A neutral Bi-on-Sr antisite (Bi_{Sr}) in BiLiSr in Pnma (supercell size: 24 atoms) was studied in DFT (r2SCAN), where its mean outward shift of the defect site's first shell of neighbours equals -0.082 Å and its largest shift of a host atom equals 1.020 Å.
A neutral Pd-on-In antisite (Pd_{In}) in In₄Pd₂Rh in I4/mmm (supercell size: 28 atoms) was studied in DFT (r2SCAN), where its mean outward shift of the defect site's first shell of neighbours equals 0.101 Å and its largest shift of a host atom equals 0.198 Å.
A neutral Ga vacancy in YGa3 in Pm-3m (32-atom cell) was studied in DFT (r2SCAN), where its mean outward shift of the defect site's first shell of neighbours equals -0.029 Å and its largest shift of a host atom equals 0.051 Å.
Within DFT-PBEsol, the neutral Pt vacancy (V_{Pt}) (10-fold site) in HfNiPt₂Si₄ in Pm (supercell size: 32 atoms) is found to have a mean outward shift of the defect site's first shell of neighbours of -0.080 Å and a largest shift of a host atom of 0.926 Å.